Simulation summary

- GaCl₃ on the 2×1 Si(100) surface, each dimer half OH- and half H-terminated, with the OH ends all on one side of the row, molecular adsorption, coverage 0.85 nm⁻²: ωB97M-V//r²SCAN+rVV10 (remark: not checked against measurements; counts from the monomer, though the vapour can be largely dimers) adsorption energy, negative when adsorption is favourable -1.59 eV
- W(NtBu)2(NMe2)2 adsorbed on bare anatase TiO2(101), molecular adsorption, coverage 0.52 nm⁻²: RPBE-D3//r²SCAN+rVV10 (remark: not checked against measurements) adsorption energy, negative when adsorption is favourable -1.79 eV
- O₂/fluorinated m-HfO₂(1̄11) (18.3 F nm⁻²), molecular adsorption, coverage 0.76 nm⁻²: RPBE-D3//r²SCAN+rVV10 (remark: not checked against measurements; the surface is metastable, as it has a lower form) adsorption energy, negative when adsorption is favourable -0.05 eV
- acetylacetone (enol) adsorbed on amorphous SiO2 with 4.1 OH per nm², coverage 0.69 per nm², intact: RPBE-D3//r²SCAN+rVV10 (remark: the same calculation in r2SCAN+rVV10 missed its lab check; one small patch, and a learned potential made the glass; the surface is metastable, as it has a lower form) adsorption energy, negative when adsorption is favourable -1.06 eV
- pyridine adsorbed on a free sheet of graphene, molecular adsorption, coverage 0.77 nm⁻²: r²SCAN+rVV10 adsorption energy, negative when adsorption is favourable -0.44 eV
- NH₃ adsorbed on the (0001) face of ruthenium with an existing adlayer of 1.9 acac/nm², 1.59 nm² cell, acac: acetylacetonate: rev-vdW-DF2 (remark: this method missed its lab check on clean surfaces) surface binding energy of the adsorbate, Eb (negative if bound) -1.61 eV
- HBr/β-Si₃N₄(0001) with 6.0 NH₂ and 6.0 NH per nm², molecular adsorption, coverage 0.67 nm⁻²: RPBE-D3//r²SCAN+rVV10 (remark: not checked against measurements; at best metastable, as a reacted form is lower in r2SCAN+rVV10) adsorption energy, negative when adsorption is favourable -0.20 eV
- SiH₃CH₃ on the mixed nickel/silicon-terminated NiSi (111) surface: rev-vdW-DF2 (remark: this method missed its lab check) surface binding energy of the adsorbate, Eb (negative if bound) -0.38 eV, E_form (ref. CH₄(g), SiH₄(g), H₂(g)) -0.13 eV
- HNMe2 adsorbed on GaN(0001), with NH2 on three in four of the top Ga atoms and NH3 on the rest, coverage 0.95 per nm², intact: HSE06-D3//r²SCAN+rVV10 (remark: not checked against measurements; the slab has an unscreened polarization field) adsorption energy, negative when adsorption is favourable -0.47 eV
- I2 on MnP-type RhSi(011), Si-terminated, in the b < a < c axis setting: rev-vdW-DF2 (remark: this method missed its lab check; some starts fell apart, so it may be short-lived) surface binding energy of the adsorbate, Eb (negative if bound) -1.16 eV, energy of formation from HI(g) and H₂(g) -1.15 eV
- CH3F adsorbed on amorphous Al2O3 with 7.2 OH per nm², coverage 0.90 per nm², intact: ωB97M-V//r²SCAN+rVV10 (remark: not checked against measurements; one small patch, and a learned potential made the glass; the surface is metastable, as it has a lower form) adsorption energy, negative when adsorption is favourable -0.64 eV
- SiCl₄ precursor or reactant on a fluorinated hexagonal wurtzite ZnO(101̄0) surface with 11.9 fluorine atoms per nm², molecular adsorption, coverage 0.75 nm⁻²: rev-vdW-DF2//r²SCAN+rVV10 (remark: not checked against measurements; the surface is metastable, as it has a lower form; at best metastable, as a reacted form is lower in r2SCAN+rVV10) adsorption energy, negative when adsorption is favourable -0.37 eV
- CH₃C(CH₂)OH on Ir(111): r²SCAN+rVV10//rev-vdW-DF2 (remark: the same calculation in rev-vdW-DF2 missed its lab check) surface binding energy of the adsorbate, Eb (negative if bound) -1.89 eV, E_form (ref. CH₄(g), H₂O(g), H₂(g)) 1.83 eV
- BCl₃ on hydroxylated β-Ga₂O₃(010) (5.8 terminal and 5.8 bridging OH per nm²), molecular adsorption, coverage 0.73 nm⁻²: HSE06-D3//r²SCAN+rVV10 (remark: not checked against measurements; a bond of the surface opens) adsorption energy, negative when adsorption is favourable -1.71 eV
- SiCl₂ on Mo(110): r²SCAN+rVV10//rev-vdW-DF2 (remark: the same calculation in rev-vdW-DF2 missed its lab check) surface binding energy of the adsorbate, Eb (negative if bound) -3.47 eV, E_form (ref. HCl(g), SiH₄(g), H₂(g)) -3.39 eV
- PH₃ adsorbate on a clean MgO(100) substrate, molecular adsorption, coverage 0.71 nm⁻²: rev-vdW-DF2//r²SCAN+rVV10 (remark: not checked against measurements) adsorption energy, negative when adsorption is favourable -0.27 eV
- HF on the unpassivated, Ti-terminated (111) surface of TiN, molecular adsorption, coverage 1.08 nm⁻²: vdW-DF2 (remark: the same calculation in r2SCAN+rVV10 missed its lab check; at best metastable, as a reacted form is lower in r2SCAN+rVV10) adsorption energy, negative when adsorption is favourable -0.40 eV
- CH3 adsorbed on Rh(111) precovered with 4.0 CH per nm², 1.01 nm² cell: r²SCAN+rVV10//rev-vdW-DF2 (remark: the same calculation in rev-vdW-DF2 missed its lab check on clean surfaces; the slab's lower magnetic state isn't used) surface binding energy of the adsorbate, Eb (negative if bound) -1.96 eV, change in adsorption energy relative to the clean surface (positive = weaker binding) 0.17 eV
- HF/m-ZrO₂(1̄11), hydroxylated (terminal OH: 2.3 nm⁻², bridging OH: 2.3 nm⁻², H₂O: 2.3 nm⁻²), molecular adsorption, coverage 0.75 nm⁻²: HSE06-D3//r²SCAN+rVV10 (remark: not checked against measurements; at best metastable, as a reacted form is lower in r2SCAN+rVV10) adsorption energy, negative when adsorption is favourable -0.80 eV
- CH₃Cl on clean Cu(111), molecular adsorption, coverage 1.14 nm⁻²: r²SCAN+rVV10 (remark: this method missed its lab check) adsorption energy, negative when adsorption is favourable -0.44 eV